First-principles data

Crystal & System & Functional & Remark & Result \\
\hline
amorphous Ga-Zn-O with Ga:Zn = 1:5 & Zn atom (bonded to 4 O at 1.92 to 2.03 Å), defect-free, quenched sample 6 & r²SCAN with semicore states & such values missed their lab check; a learned potential made the glass & quadrupole coupling C_Q of ⁶⁷Zn 11.9 MHz \\
amorphous multicomponent oxide with In, Ga and Zn cations in a mole ratio of 1:3:6 & Zn atom (bonded to 3 O and 1 H; to 5 O without the defect; 1.73 Å from the defect) at an O vacancy holding one H (charge -1; as H on metal; the missing O was bonded to 1 Ga and 3 Zn; nearest metals Zn at 1.9 Å, Zn at 2.0 Å, Ga at 2.1 Å, Zn at 2.7 Å and Ga at 2.8 Å) & DFT (r2SCAN) & such values missed their lab check; a learned potential made the glass; metals trap two of the electrons, and in HSE06 such forms are almost never as stable as charge +1 & quadrupole coupling C_Q of ⁶⁷Zn -20.9 MHz; field-gradient asymmetry η 0.38 \\
amorphous In-Zn-O with In:Zn = 1:2 & Zn atom (bonded to 4 O; 3.92 Å from the defect) at interstitial H (charge +1; as a hydroxyl; nearest metals Zn at 2.4 Å, Zn at 2.5 Å, Zn at 2.6 Å, In at 2.7 Å and Zn at 3.0 Å) & HSE06 on r²SCAN geometries & such values missed their lab check; a learned potential made the glass & quadrupole coupling C_Q of ⁶⁷Zn -18.4 MHz \\